Task: estimate the DFT (r2SCAN) result for rhombohedral Al2Ga6P5Sb3 [R3m] (under biaxial strain of +1.6% in the (11-20) plane, other dimensions fixed).
Answer: mean nearest-neighbor separation 2.439 Å, shortest P–neighbor distance in the first coordination shell 2.378 Å and maximum first-shell P–neighbour separation r_max 2.484 Å

Q: What does mBEEF give for monoclinic Ga6SbN2As5 [Cm] (remark: doubtful: it includes the strain energy of another functional's geometry)?
A: The ΔE_f is -0.1 eV/atom.